DFT results

Calculations on MnInSiO₅ in Pnnm with r²SCAN+U yield a K0 of 105 GPa.

With r²SCAN, we obtain for HoRu₂Si₂ in I4/mmm a K0 of 165 GPa.

Calculations on ordered GaAs₀.₂₅P₀.₇₅ in Amm2 with r²SCAN+rVV10 yield a K0 of 86 GPa.

Calculations on ErZn₂ in Imma with PBEsol yield a K0 of 80 GPa.

Calculations on MgIn2S4 in P4122 with r²SCAN+rVV10 yield a K0 of 77 GPa.

Calculations on KSmS₂ in R3̄m with r²SCAN+rVV10 yield a K0 of 47 GPa.

Calculations on Sc₂NiAs in Amm2 with r²SCAN+rVV10 yield a K0 of 113 GPa.

Calculations on Sc₂TiO₅ in Pnma with r²SCAN yield a K0 of 181 GPa.

With r²SCAN+rVV10, we obtain for BaFeF₄ in Cmc2₁ a K0 of 62 GPa.

With r²SCAN, we obtain for Ca₂AgSi₃ in Fmmm a K0 of 68 GPa.

Calculations on spinel MgCo₂O₄ with r²SCAN+U yield a K0 of 215 GPa.

With r²SCAN, we obtain for Zr₄C₂O in C2/m a K0 of 175 GPa.

With r²SCAN+rVV10, we obtain for Hg₃HfTe₂Cl₆ in P2₁/c a K0 of 22 GPa.

With r²SCAN, we obtain for δ-NiIn a K0 of 137 GPa.

Calculations on CeRuC₂ in Cmcm with r²SCAN yield a K0 of 180 GPa.

With r²SCAN+rVV10, we obtain for MnInAlS₄ in R3m a K0 of 41 GPa.